Calculated properties

[r2SCAN-D4//ωB97X-D3(BJ)] gas-phase dissociative ionization e⁻ + GeMe3(StBu) → GeMe2(StBu)⁺ + CH3 + 2 e⁻ (remark: not checked against measurements): thermochemical threshold at 0 K = 9.03 eV
[HISS] quartz (silicon dioxide) in P3221, vacant O site complexed with Si-site P (Va(O)–P(Si)), net spin 0 μB at charge +1 and 1 μB at charge 0, in a metastable form at charge 0: configuration coordinate displacement ΔQ for the +1/0 transition = 5.83 amu^½ Å, maximum displacement of any atom between the q = +1 and q = 0 geometries = 0.58 Å
[LAK on r2SCAN geometries] InGaZnO4 in a low-density amorphous state at 4.75 g/cm³, Ga atom (bonded to 5 O; 3.35 Å from the defect) at an O vacancy holding one H (charge +1; as H on metal; the missing O was bonded to 1 In, 1 Ga and 2 Zn; nearest metals Zn at 1.7 Å, Zn at 1.9 Å, Ga at 2.2 Å, In at 2.5 Å and Zn at 3.1 Å) (remark: such values missed their lab check; a learned potential made the glass): ⁷¹Ga QCC (C_Q) = 18.2 MHz
[RPBE//rev-vdW-DF2] the reaction Mo(PhEt)2(g) + 32 N2O(g) → Mo(s) + 16 CO2(g) + 10 H2(g) + 32 N2(g), PhEt: ethylbenzene (remark: this method missed its lab check, putting depositions too far uphill): electronic reaction energy ΔEr = -74.68 eV, Gibbs reaction energy at 200 °C, all gases at 1 bar each = -94.69 eV, Gibbs reaction energy at 300 °C, all gases at 1 bar each = -98.19 eV, Gibbs reaction energy at 400 °C, all gases at 1 bar each = -101.78 eV
[DD-PBE0 on HSE06 geometries] diamond cubic elemental silicon in Fd-3m, interstitial H atom complexed with an interstitial C atom (H(i)–C(i)), charge 0, spin 1/2, about C1 symmetry, nucleus: Si with 4 Si at 2.33 to 2.36 Å, 3.69 Å from the atom with the most spin (remark: the isotropic part lacks core polarization): Fermi-contact hyperfine coupling a for silicon-29 = -23.1 MHz, anisotropic part b of the silicon-29 hyperfine interaction (where A∥ = a + 2b) = -3.02 MHz
[PBEsol ΔSCF on r2SCAN+rVV10 geometries] Si3N4 (amorphous, 4.3 NH2 + 4.3 NH per nm²), C atom (in C5HF6O2, which has no bond to the surface; bonded to 3 F and C; one of 2 alike) of reacted hexafluoroacetylacetone (enol) (split into C5HF6O2 (with no bond to the surface) and H (on N)), coverage 0.86 per nm² (remark: not checked against measurements; one small patch, and a learned potential made the glass; the surface is metastable, as it has a lower form; other products may be lower): C 1s core-level shift with respect to the C atom of gaseous hexafluoroacetylacetone that is bonded to 3 F and C and lies 1.32, 1.34, 1.35 and 1.54 Å from its heavy neighbours = -2.66 eV
[RPBE on rescaled rev-vdW-DF2 geometries] substitutional In atom in the top layer of Ru(0001) (remark: the same calculation in rev-vdW-DF2 missed its lab check on pure metals): substitutional incorporation energy (In source: gaseous InH3 minus 3/2 H2, Ru sink: crystalline Ru) = -2.96 eV, energy change on moving the impurity to this site from an equivalent site 4.2 Å below the surface = -2.36 eV
[HSE06-D3//r2SCAN+rVV10] SiMe3(NMe2) adsorbed on fluorinated monoclinic HfO2(001), with 7.6 bridging F per nm², coverage 0.95 per nm², intact (remark: not checked against measurements; one of several forms of this termination; the surface is metastable, as it has a lower form): adsorbate binding energy Eb (more negative = stronger binding) = -1.34 eV
[PBE0-D3(BJ)//ωB97X-D3(BJ)] gas-phase dissociation Ir(hfac)(C2H4)2 → Ir(hfac)(C2H4) + C2H4, hfac: hexafluoroacetylacetonato (remark: not checked against measurements): bond dissociation energy D_0 = 2.44 eV
[r2SCAN on r2SCAN+rVV10 geometries] freestanding anatase (I41/amd) TiO2 (112) slab with 6 cation layers, with 1 H2O taken up on each face per 29 Å² cell (remark: the same calculation in r2SCAN+rVV10 missed its lab check): surface energy per unit area (mean of both faces, relative to the crystal and free H2O at 0 K) = 0.31 J m⁻², [E(slab + n H2O) − E(bare slab) − n E(H2O)]/n = -1.240 eV